r2SCAN run on thallium(I) hexafluoroantimonate (TlSbF6) in No. 148 finished: mean electron mass = 1.00 electron masses